When F on O's site in amorphous In2O3 (at an O site originally bonded to In at 2.05 Å, In at 2.11 Å, In at 2.20 Å, In at 2.23 Å, Fermi level at the conduction band minimum, against ½F2 and ½O2) is calculated with r2SCAN (remark: a learned potential made the glass; not checked against measurements; one site in one model; the ion has left its site, so it's more like an interstitial near a neutral vacancy; in a larger cell the conduction band may take its electrons), the E_f (q = -1) is 0.96 eV.